La3Ag4Zn4 [Immm]; r2SCAN meta-GGA; average net Bader charge per La atom 1.46 e; average net Bader charge per Ag atom -0.71 e; average net Bader charge per Zn atom -0.39 e
Na3Tl(PO4)2 [C2/m]; r2SCAN meta-GGA; 6s-projected electron count per Tl site in the occupied bands 0.7; band center ε_6s − E_VBM of occupied Tl states -6.19 eV; 6p-projected electron count per Tl site in the occupied bands 0.7; band center ε_6p − E_VBM of occupied Tl states -4.48 eV; 3p-projected electron count per P site in the occupied bands 1.1; band center ε_3p − E_VBM of occupied P states -4.83 eV
VFe14Co [Cmmm]; r2SCAN meta-GGA; avg. Bader vol. (V) 10.1 Å^3; avg. Bader vol. (Fe) 11.8 Å^3; avg. Bader vol. (Co) 12.2 Å^3
ScMgPt2 [Fm-3m]; r2SCAN meta-GGA; 3d-projected electron count per Sc site in the occupied bands 1.9; scandium 3d band centre (filled states only, Fermi level at zero) -3.15 eV; 5d-projected electron count per Pt site in the occupied bands 9.2; platinum 5d band centre (filled states only, Fermi level at zero) -3.57 eV